Simulation summary

According to PBEsol+U+SOC, Ba2GdSbO6 double perovskite has a net magnetic moment μ of 0.7 μ_B/atom.
At the SCAN+rVV10 level, Mn1 Sb2 Sr1 (No. 129) (+1.5% biaxial strain in the (001) plane, other dimensions held) shows a net magnetic moment μ of 0.0 μ_B/atom.
At the r²SCAN level, Fe1 Ni2 S4 (No. 12) (on the lattice of FeV2S4) (remark: doubtful) shows a net magnetic moment μ of 0.3 μ_B/atom.
According to rev-vdW-DF2, S2 Se2 Sn1 V1 (No. 6) (+4.5% biaxial strain in the (100) plane, other dimensions held) has a net magnetic moment μ of 0.1 μ_B/atom.
According to HSE06, Mn1 Pt6 Zn5 (No. 71) (remark: not the ground state) has a net magnetic moment μ of 0.4 μ_B/atom.
At the PBEsol level, Al1 Cr1 F6 (No. 225) (on the lattice of MoAlF6) shows a net magnetic moment μ of 0.4 μ_B/atom.
At the r²SCAN level, Cd1 Mn1 Pd1 Ti1 (No. 47) (remark: doubtful) shows a net magnetic moment μ of 0.4 μ_B/atom.
According to DD-RSH-CAM, Ba1 Cr1 Nb1 O6 Sr1 (No. 216) (spins alternating (111) planes) has a net magnetic moment μ of 0.0 μ_B/atom.
According to PBEsol, Ge1 Ti1 V1 (No. 189) has a net magnetic moment μ of 0.2 μ_B/atom.
At the r2SCAN+rVV10 level, Fe6 In2 Pb3 Sn1 (No. 44) (remark: not the ground state) shows a net magnetic moment μ of 1.2 μ_B/atom.
At the r2SCAN+SOC level, Co1 Cr1 Pt2 (No. 123) (+4.5% biaxial strain in the (001) plane, other dimensions held) (remark: doubtful: the cells may be in different spin or electronic states, so their differences needn't come from the stated change) shows a net magnetic moment μ of 1.4 μ_B/atom.
At the LDA level, Pu5 Si3 (No. 140) shows a net magnetic moment μ of 3.3 μ_B/atom.
At the BLYP level, Fe2 Na2 O1 Se2 (No. 139) (spins 90° spiral) shows a net magnetic moment μ of 0.0 μ_B/atom.
At the r²SCAN level, Al2 Fe2 Y1 (No. 139) shows a net magnetic moment μ of 0.8 μ_B/atom.
According to SCAN, Cu1 Mn1 O2 (No. 2) has a net magnetic moment μ of 0.0 μ_B/atom.
At the HSE06 level, Co3 Fe1 Pt1 (No. 11) (+1.5% biaxial strain in the (001) plane, other dimensions held) shows a net magnetic moment μ of 1.9 μ_B/atom.
According to r²SCAN, Mn7Ni (Pmmm) (+3% biaxial strain in the (001) plane) (remark: doubtful) has a net magnetic moment μ of 0.5 μ_B/atom.
At the r²SCAN level, CmPt2 (Fd-3m) (-0.5% uniaxial strain along [111]) shows a net magnetic moment μ of 2.4 μ_B/atom.
According to TASK, Mg1 O6 V2 Zr1 (No. 146) (spins alternating (0001) planes) (remark: doubtful: the run may have ended in a false, metastable or unconverged electronic or spin state) has a net magnetic moment μ of 0.0 μ_B/atom.
At the HSE06 level, Ca3 Nd1 Pd4 (No. 123) shows a net magnetic moment μ of 0.1 μ_B/atom.
At the HSEsol level, Cr1 Li1 S2 (No. 12) (at 6 GPa) shows a net magnetic moment μ of 0.0 μ_B/atom.
According to PBEsol, B4 Fe2 Mo1 (No. 71) (+2% biaxial strain in the (001) plane) has a net magnetic moment μ of 0.2 μ_B/atom.
At the HISS level, Ba2 O3 V1 (No. 12) (on the lattice of Sr2VO3) shows a net magnetic moment μ of 0.0 μ_B/atom.
According to SOGGA, Co2 Ni1 Pt1 (No. 38) (-4.5% biaxial strain in the (100) plane, other dimensions held) has a net magnetic moment μ of 1.1 μ_B/atom.